Computed values

| Crystal | Case | Functional | Si–O distance to the leaving group [Å] | new Si–F bond length [Å] | ∠(new ligand–central atom–leaving group) [deg] |
|---|---|---|---|---|---|
| intermediate in the aqueous cleavage of the Si-O bond of Si(OH)-O at a corner of the cage Si4O6, whose other corners bear H (a cluster model of SiO2) by HF2⁻ | 3 further explicit waters, etchant at 1 mol/L, associative path; at this point: adduct | B3LYP-D4/C-PCM | 1.854 | 1.688 | 174 |